Calculations on Ga-site Hf in zinc-blende gallium phosphide (No. 216) (μ_tot(q = 0) = 1 μB, μ_tot(q = -1) = 2 μB) with r2SCAN + one-dimensional multiphonon theory with HSE06 coupling (remark: such values missed their lab check badly, and real capture can be far faster) yield an electron capture cross section by direct multiphonon emission at 300 K for the defect in charge state 0 of 2.2e-15 cm². With HSE, we obtain for Sn on Ga's site near the interface of amorphous Al2O3 on β-Ga2O3(-201) (at a depth of 0.5 Å inside the β-Ga2O3, measured from interface 1) (remark: one site in one model; shallow levels aren't counted) a stable charge across the gap of β-Ga2O3 of 1 e. Calculations on gaseous BMe2(NHtBu) (name: (tert-butylamino)dimethylborane) with CCSD(T)//ωB97X-D3(BJ) yield a vertical ionisation energy (VIE) of 9.41 eV. Calculations on a cyclopentadiene molecule adsorbed on the (100) face of rhodium with detailed balance with unit sticking on optB88-vdW//rev-vdW-DF2 (remark: the same calculation in rev-vdW-DF2 missed its lab check on binding energies) yield a log10(k_des/s⁻¹) at 200 °C of -8.9, a log10(k_des/s⁻¹) at 300 °C of -4.2 and a log10(k_des/s⁻¹) at 400 °C of -1.0.